[r2SCAN+rVV10//rev-vdW-DF2] reaction CO* → C* + O* on Ru/Si-terminated CsCl-type RuSi(110) (remark: not checked against measurements): energy of reaction with all species adsorbed separately = 0.80 eV